{"formula": "monoclinic HfO2(010) slab contacted on both sides by TiN(001), with a surplus of 3.7 O atoms nm⁻²", "case": "Ti atom (bonded to 1 H at 1.97 Å and 5 N at 2.02 to 2.17 Å; bonded to the added H; 4.1 Å into the electrode from the electrode's other outer plane) at interstitial H (2.7 Å into the electrode from the electrode's outer plane) in a stack", "xc": "LAK ΔSCF on r²SCAN geometries", "remark": "atoms' shifts narrowly missed their lab check; one small model of the interface", "Ti 2p3/2 CEBE (zero at EF, scale calibrated to one measured line) [eV]": 454.66, "ΔEB(Ti 2p) relative to the electrode-interior average without the defect [eV]": -0.18}
{"formula": "metal-insulator-metal stack (monoclinic HfO2(001), Ti3AlC(001) electrodes)", "case": "Ti atom (bonded to 1 C at 2.12 Å, 1 Cl at 2.43 Å, 4 Al at 2.64 to 3.09 Å and 1 Hf at 3.24 Å; bonded to the added Cl; in the electrode's outer plane) at Cl on O's site (2.2 Å into the monoclinic HfO2(001) from the electrode's outer plane) in a stack", "xc": "PBEsol ΔSCF on r²SCAN geometries", "remark": "atoms' shifts narrowly missed their lab check; one small model of the interface; the stack's own moments are left out", "Ti 2p3/2 CEBE (zero at EF, scale calibrated to one measured line) [eV]": 454.58, "ΔEB(Ti 2p) relative to the electrode-interior average without the defect [eV]": -0.01, "initial-state contribution to the Ti 2p core-level shift relative to the mean line position inside the electrode without the defect [eV]": 0.09, "screening contribution to the Ti 2p binding-energy shift, referenced to the average inside the electrode of the defect-free stack [eV]": -0.10}
{"formula": "bare anatase TiO2(101)", "case": "surface Ti atom (bonded to 5 O, and to Cl of the adsorbate; 0.7 Å below the adsorbate-free surface's top heavy atom; one of 2 alike) beside intact adsorbed TaCl5, coverage 0.86 per nm²", "xc": "PBEsol ΔSCF on r²SCAN+rVV10 geometries", "remark": "its lab check passed, but had no case like this; its calibration, in a metal, may not carry over; less sure, as electrons probably drifted into a level that the hole pulls down; less sure for a transition metal in a compound", "EB(Ti 2p3/2) (adsorbate-free surface E_vac = 0, calibrated to one experimental line) [eV]": 462.87}
{"formula": "amorphous Al2O3 between TiN(001) electrodes", "case": "Ti atom (bonded to 1 H at 1.92 Å and 5 N at 2.04 to 2.16 Å; bonded to the added H; 1.9 Å into the electrode from the electrode's outer plane) at interstitial H (3.6 Å into the electrode from the electrode's outer plane) in a stack", "xc": "LAK ΔSCF on r²SCAN geometries", "remark": "atoms' shifts narrowly missed their lab check; one small model of the interface; the stack has a lower, rebuilt form", "Ti 2p3/2 CEBE (zero at EF, scale calibrated to one measured line) [eV]": 454.76, "ΔEB(Ti 2p) relative to the electrode-interior average without the defect [eV]": -0.29}